NbTe2, Fe substituting for Nb in a sheet, 1 in 12
functional: DFT-r2SCAN
remark: doubtful: the cells may be in different spin or electronic states, so their differences needn't come from the stated change
substitution energy: 0.82 eV